crystal & symmetry & system & functional & magnetic moment [μB per atom] \\
\hline
MnRuPt$_3$Ni$_3$ & P4mm & (001) in-plane biaxial strain of +1% & PBE & 0.96 \\
NiAgCo$_2$ & P4/mmm & - & PBE & 1.02 \\
CsMnZrF$_7$ & Cmcm & - & PBE+U & 0.50 \\
BiVSi$_2$S$_2$ & P4mm & - & revTPSS & 0.19 \\
WTiV$_2$O$_8$ & P2/m & [001] axis strained uniaxially by -3% & PBE & 0.28 \\
Fe$_2$Co$_3$Pt & Cmmm & [001] axis strained uniaxially by -2% & PBEsol & 1.85 \\
Mn$_2$Bi$_2$Rh$_2$O$_9$ & Pbam & - & PBE+U & 0.66 \\
HgMnS2 & P3m1 & on the lattice of CdMnS2 & PBE & 1.25 \\
VSn4S9Se & P3m1 & +2.4% biaxial strain in the (0001) plane & r2SCAN & 0.07 \\
VSSe & - & 2D sheet, constrained to the MoSSe lattice & PBEsol & 0.29 \\
VSnS$_4$ & P3m1 & ferromagnetic order & PBE+D3(BJ) & 0.17 \\
CuZnCl$_4$ & P-4m2 & - & PBE+D3(BJ) & 0.15 \\